Computed values

Q: What does PBEsol give for TiCuKN₂ (P4̄m2) (+0.5% (001) biaxial strain)?
A: The strain normal to the (001) plane is -0.208 %.